Simulation summary

cubic inverse perovskite Ca3GeO was studied in PBEsol, where its isotropic shear modulus μ (Hill approximation) equals 51.55 GPa, its VRH-averaged elastic modulus E equals 121.5 GPa, its elastic modulus C11 equals 130.1 GPa, its elastic modulus C12 equals 29.46 GPa and its elastic modulus C44 equals 52.39 GPa. Within PET-MAD-S 1.6 (machine-learned potential), TiWO5 (space group Pmn21, #31) is found to have an isotropic shear modulus μ (Hill approximation) of 51.26 GPa, a VRH-averaged elastic modulus E of 137.2 GPa, a polycrystalline Poisson's ratio ν (Hill average) of 0.339, a longitudinal sound velocity v_l (polycrystalline) of 6.097 km s⁻¹, a transverse wave speed c_T in a polycrystalline solid of 3.012 km s⁻¹ and a Debye temperature Θ_D from the average sound velocity of 427.2 K. HgZn2STe2 (space group P3m1, #156) was studied in PET-OMat-S (machine-learned potential), where its isotropic shear modulus μ (Hill approximation) equals 16.69 GPa, its VRH-averaged elastic modulus E equals 44.28 GPa, its elastic modulus C11 equals 64.16 GPa, its elastic modulus C12 equals 28.94 GPa, its elastic modulus C13 equals 28.00 GPa and its elastic modulus C33 equals 87.73 GPa. Within r²SCAN, ordered HgS0.75Se0.25 (space group P3m1, #156) is found to have an isotropic shear modulus μ (Hill approximation) of 14.06 GPa, a VRH-averaged elastic modulus E of 38.89 GPa, an elastic modulus C11 of 75.40 GPa, an elastic modulus C12 of 49.23 GPa, an elastic modulus C13 of 40.96 GPa and an elastic modulus C33 of 87.82 GPa. InGa5As6 (space group P3m1, #156) was studied in PET-OMAD-S (machine-learned potential), where its isotropic shear modulus μ (Hill approximation) equals 33.77 GPa, its VRH-averaged elastic modulus E equals 85.56 GPa, its elastic modulus C11 equals 108.5 GPa, its elastic modulus C12 equals 43.75 GPa, its elastic modulus C13 equals 27.94 GPa and its elastic modulus C33 equals 134.2 GPa. Within CHGNet 0.3.0 (machine-learned potential), CdAl2O4 (space group Fd-3m, #227) (using the ZnAl2O4 cell parameters) is found to have an isotropic shear modulus μ (Hill approximation) of 36.81 GPa, a VRH-averaged elastic modulus E of 105.6 GPa, an elastic modulus C11 of 286.7 GPa, an elastic modulus C12 of 258.5 GPa, an elastic modulus C44 of 68.44 GPa and a polycrystalline Poisson's ratio ν (Hill average) of 0.434. Within MACE-MPA-0 (machine-learned potential), Sr2ScTaO6 (space group P4/mmm) is found to have an isotropic shear modulus μ (Hill approximation) of 88.27 GPa, a VRH-averaged elastic modulus E of 222.1 GPa, an elastic modulus C11 of 318.5 GPa, an elastic modulus C12 of 80.99 GPa, an elastic modulus C13 of 75.35 GPa and an elastic modulus C33 of 278.6 GPa. Cr3VSi4 (space group R3, #146) was studied in MACE-MPA-0 (machine-learned potential), where its isotropic shear modulus μ (Hill approximation) equals 91.02 GPa, its VRH-averaged elastic modulus E equals 232.6 GPa, its elastic modulus C11 equals 276.4 GPa, its elastic modulus C12 equals 108.6 GPa, its elastic modulus C13 equals 118.2 GPa and its elastic modulus C33 equals 333.2 GPa. Within PBE, BaB6 (space group Pm-3m, #221) is found to have an isotropic shear modulus μ (Hill approximation) of 130.1 GPa, a VRH-averaged elastic modulus E of 300.4 GPa, an elastic modulus C11 of 381.9 GPa, an elastic modulus C12 of 26.33 GPa, an elastic modulus C44 of 105.4 GPa and a polycrystalline Poisson's ratio ν (Hill average) of 0.154. In the lab, it shows a Young's modulus of 385 GPa (298 K). AgInCl2 (space group R-3m, #166) was studied in PET-MAD-S 1.6 (machine-learned potential), where its isotropic shear modulus μ (Hill approximation) equals 4.74 GPa, its VRH-averaged elastic modulus E equals 13.57 GPa, its elastic modulus C11 equals 35.68 GPa, its elastic modulus C12 equals 28.49 GPa, its elastic modulus C13 equals 31.42 GPa and its elastic modulus C33 equals 44.42 GPa. Within SevenNet-l3i5 (machine-learned potential), ordered SnSi1.5Ge1.5C (space group R3m, #160) (remark: doubtful: it relaxed to a cell whose proportions differ from the given one's by over 8%) is found to have an isotropic shear modulus μ (Hill approximation) of 15.24 GPa, a VRH-averaged elastic modulus E of 42.42 GPa, an elastic modulus C11 of 74.75 GPa, an elastic modulus C12 of 43.96 GPa, an elastic modulus C13 of 74.15 GPa and an elastic modulus C33 of 140.4 GPa. Within GFN1-xTB (tight binding), zinc-blende GaAs (space group F-43m, #216) is found to have an isotropic shear modulus μ (Hill approximation) of 29.83 GPa, a VRH-averaged elastic modulus E of 75.94 GPa, an elastic modulus C11 of 83.80 GPa, an elastic modulus C12 of 41.63 GPa and an elastic modulus C44 of 37.64 GPa. Experiment gives it a shear modulus of 46.6 GPa, a Young's modulus of 118 GPa, a C11 of 119 GPa (zincblende, 300 K, recommended value), a C12 of 53.8 GPa (cubic, single crystal) and a C44 of 59.4 GPa (zincblende, single crystal, pure).